Simulation summary

GeS (germanium monosulfide) [Pm]
functional: r²SCAN+rVV10
formation energy: -0.26 eV per atom
experiment: GeS (orthorhombic, Pnma): formation enthalpy = -69 kJ/mol

AlPS4 (aluminum thiophosphate) [P21/c]
functional: r²SCAN+rVV10
formation energy: -0.66 eV per atom

NiAs2O6 [P42/mnm]
functional: HSE
formation energy: -1.23 eV per atom

Ni2LaP2 [I4/mmm]
functional: r²SCAN
formation energy: -1.06 eV per atom

Ac4O3I4 [Pmm2]
functional: rev-vdW-DF2
formation energy: -2.55 eV per atom

W8N12H [Cm], without spin polarization
functional: r²SCAN
formation energy: -0.53 eV per atom

GaNi2Ge2 [P3m1]
functional: r²SCAN
formation energy: -0.14 eV per atom

Zr2BaTlO6 [Fm-3m]
functional: r²SCAN
formation energy: -2.95 eV per atom